First-principles data

## (As2H4)(H2S)6(As4S4)4 (P-1, triclinic)
r2SCAN+rVV10 results
D_calc: 2.90 g/cm^3
energy above the lowest-energy combination of other phases: 29 meV/atom
E_coh: 2.99 eV atom⁻¹